1. anatase (TiO2), nickel substituting for titanium (Ni_Ti), overall spin moment 1 μB when the defect charge is -1, 2 μB when it is -2: HISS + one-dimensional multiphonon theory with HSE06 coupling (remark: a lower electronic state was found; other routes probably dominate; depends on where the coupling is taken; such values missed their lab check badly, and real capture can be far faster) σn (direct multiphonon, 300 K, q = -1) 2.2e-20 cm²
2. a-ZrO2/a-Al2O3 stack, O atom (bonded to 3 Zr at 2.02 to 2.28 Å; 4.1 Å from the defect's centre; 5.0 Å into the amorphous ZrO2 from the other interface) at interstitial H (charge -1; 5.2 Å into the amorphous ZrO2 from the interface) in a stack: PBEsol ΔSCF on HSE06 geometries (remark: atoms' shifts narrowly missed their lab check; one small model of the interface; includes a wider rearrangement of the stack) O 1s BE shift vs. the same atom without the defect -0.30 eV, O 1s binding-energy shift excluding final-state screening, vs. the same atom with no defect -0.23 eV, final-state contribution to the O 1s core-level shift relative to the same atom without the defect -0.07 eV
3. Si diffusion along the Σ3(111)[1-10] symmetric tilt GB in fcc Al: RPBE (remark: the same calculation in r2SCAN missed its lab check) segregation energy from the energetically most favorable site in bulk aluminum (negative if exothermic) -0.02 eV
4. gas-phase reaction SiH2(NEt2)2 + HF → SiH2F(NEt2) + HNEt2: transition-state theory on CCSD(T)//PBE0-D3(BJ) (remark: not checked against measurements; the reactants first form a complex; the barrier from the reactants' complex may be much higher) base-10 logarithm of the per-molecule reaction rate in s⁻¹ at 200 °C and p(co-reactant) = 100 Pa 0.8, base-10 logarithm of the per-molecule reaction rate in s⁻¹ at 300 °C and p(co-reactant) = 100 Pa 0.9, base-10 logarithm of the per-molecule reaction rate in s⁻¹ at 400 °C and p(co-reactant) = 100 Pa 1.1
5. non-crystalline Ga-Zn oxide of metal composition Ga:Zn = 1:2, O atom (bonded to 1 Ga and 3 Zn at 1.85 to 2.23 Å), defect-free quenched configuration #4: HSE06 on r2SCAN geometries (remark: such values missed their lab check; a learned potential made the glass) ¹⁷O quadrupolar coupling constant C_Q -2.09 MHz
6. α-cristobalite SiO2(101) slab with single (Q3) silanols at a coverage of 4.9 nm⁻², C atom (in CH2Zn; bonded to 2 H and Zn) of the adsorbed product of the step O-ZnMe* + H → O-Zn(CH2)* + H2 (earlier: ZnMe2 binds at O-H and loses Me as CH4), 0.61 nm⁻² coverage: HSE06 ΔSCF on r2SCAN+rVV10 geometries (remark: not checked against measurements; the product may have lower forms; less sure, as electrons probably drifted into a level that the hole pulls down; about the mean of a spin-split line) core-level C 1s binding-energy shift (relative to C bonded to 3 H and Zn in gaseous ZnMe2) 0.62 eV
7. a perfect crystal of fcc Cu, pulled normal to (553) at 0 K with the lateral lattice held and no shear, in its smallest cell, which allows no slip: RPBE (remark: not checked against measurements) ideal tensile strength (ITS, max. normal stress) 18.0 GPa
8. H/Si(110) at a coverage of one H on every top-layer Si atom, etch step (*Si)Si(OH)3 + H2O2(g) → *Si(OH) + Si(OH)4(g) (H2O2 breaking the last Si-Si back bond; once the site has reacted with 2 H2O), simulation cell of 1.25 nm²: HSE06-D3(BJ)//r2SCAN+rVV10 with a CCSD(T) cluster correction (remark: r2SCAN+rVV10 missed its lab check on barriers; a lower path may exist) Ea (from the adsorbed state) 1.29 eV, barrier height relative to the separated reactants 0.79 eV
9. clean hexagonal La2O3(0001), ordered monolayer of the sulfonic acid C8H18O3S (R-SO3H → RSO3* + H*, R = octyl, H* on a surface anion), molecular coverage 4.99 nm⁻², 2 per periodic cell: r2SCAN+rVV10 on rev-vdW-DF2 geometries (remark: this kind of calculation missed its lab check; such changes were mostly too negative; includes a rearrangement of the surface) Φ_coated − Φ_uncoated (step in E_vac at zero band bending) -1.53 eV
10. non-crystalline Ga-Zn oxide of metal composition Ga:Zn = 2:1, Ga atom (bonded to 4 O; 2.84 Å from the defect) at an O vacancy (charge +2; the missing O was bonded to 3 Ga; nearest metals Ga at 2.1 Å, Ga at 2.1 Å, Ga at 2.6 Å, Ga at 2.8 Å and Zn at 2.9 Å): r2SCAN meta-GGA (remark: such values missed their lab check; a learned potential made the glass) C_Q(⁷¹Ga) -18.5 MHz, EFG asymmetry parameter η 0.84
11. AB-type thermal TiSi2 ALD with TiF4 (A) and SiH3CH3 (B) on Si-terminated C49-TiSi2(021) (lattice constants a < c < b), doses: 10 Pa for 2 s then 100 Pa for 10 s, with 5 s purges: a mean-field microkinetic model on r2SCAN+rVV10//rev-vdW-DF2 (worse than guessing on published processes) (remark: this model missed its lab check; some by-products' volatility is assumed; saturation is unsure, as dense layers rebuild the surface; no growth of TiSi2, with solid SiC favoured; that may be false, as this functional puts deposition too far uphill) net Si deposition per ALD cycle at 100 °C 0.00 atoms/nm², net Ti deposition per ALD cycle at 100 °C 0.00 atoms/nm²
12. quartz-type GeO2, pair made of a hydrogen interstitial and a germanium-site vacancy (H_i–V_Ge), charge -3, atom: Ge with 5 O at 1.78 to 1.92 Å and 1 Ge at 2.69 Å, 1.9 Å from the defect: r2SCAN ΔSCF (remark: such values missed their lab check; an unsure alignment) Ge 2p core-level shift relative to the perfect crystal -2.03 eV, initial-state term of ΔEB(Ge 2p) (defective minus perfect crystal) -1.94 eV